When MgBeSn2P4 [I-4, No. 82] is calculated with the study of doping limits (r2SCAN+rVV10, against HSE06's band edges), the n-type doping limit below the conduction band minimum is 0.266 eV and the p-type Fermi-level pinning energy above the valence-band maximum is 0.60 eV.